Calculated properties

Ni1 Zn15 (P-6m2) / r2SCAN / avg. Im ε_inter for λ from 800 to 2500 nm 31